First-principles data

Compound & Space group & Case & Functional & Remark & Result \\
\hline
Pb3Sn2S2Se3 & R3m & -3% biaxial strain in the (001) plane & PBE & - & energy difference ΔE with respect to the unstrained lattice 12.88 meV/atom; ⟨σ$_∥$⟩ (tension positive) -2.354 GPa \\
α-HFeO$_2$ & - & - & WC & - & calculated direct band gap 0.402 eV \\
RuCoSi$_4$ & R-3m & at 5 GPa & SCAN & - & calculated bandgap 0.00 eV \\
SnCdO$_2$ & P4mm & - & PBE+D3(BJ) & - & effective mass of electrons 0.37 mₑ \\
Ge$_2$N$_2$O & Cmc2$_1$ & under uniaxial strain of -1% in the [001] direction & r2SCAN & - & hole effective mass (harmonic mean over directions) 1.525 mₑ; energy difference ΔE with respect to the unstrained lattice 1.112 meV/atom; tension-positive uniaxial stress -2.426 GPa \\
Cu$_4$NH & P-43m & - & PET-OMat-S (machine-learned potential) & - & lowest zone-centre optic mode frequency (negative when imaginary) 55.84 cm⁻¹ \\
Gd$_2$Pt$_6$Al$_2$P & Amm2 & - & PBE+U & - & largest atomic spin magnetic moment 6.900 μB \\
NbV & Cmmm & under biaxial strain of +2.4% in the (010) plane, other dimensions fixed & PBE & without LO-TO splitting & top zone-centre optical mode 209 cm⁻¹ \\
NaY2FeO6 & R-3 & -1.5% uniaxial strain along [0001] & PBEsol & - & net magnetic moment μ 0.30 μ_B/atom \\
Na2AgBi3S6 & C2/m & +0.5% biaxial strain in the (001) plane & PBE & - & cell volume per atom 23.9 Å^3/atom \\
In$_2$PAs & P-4m2 & - & PBE & without LO-TO splitting & top zone-centre optical mode 281 cm⁻¹ \\
scandium orthotantalate & P-1 & - & HSEsol & - & calculated bandgap 4.92 eV \\
In$_4$SbAs$_3$ & P-43m & [110]–[001] shear strain: +3.38% & MACE-MPA-0 (machine-learned potential) & - & energy difference ΔE with respect to the unstrained lattice 3.073 meV/atom; shear stress 0.932 GPa \\
Ge$_2$Si & P3m1 & - & PBEsol & - & a-axis lattice constant 3.961 Å; lattice constant c 19.37 Å; mass per unit volume 4.375 g/cm³; mean NN distance 2.412 Å; smallest separation between any silicon atom and another atom 2.398 Å \\
β-strontium disilicide & - & +2.4% strain along the [001] axis, no transverse cell relaxation & PBE & - & DOS within ~0.2 eV of E$_F$ 0.312 states/eV per atom; energy difference ΔE with respect to the unstrained lattice 5.486 meV/atom; tension-positive uniaxial stress 3.185 GPa \\
ZrGe$_2$Si$_3$N$_8$ & C2 & - & PBEsol & - & mass per unit volume 4.683 g/cm³; mean NN distance 1.771 Å; a-axis lattice constant 9.540 Å; cell parameter along the b axis 6.676 Å; lattice constant c 6.518 Å; angle β between the conventional lattice vectors a and c 132.3 deg \\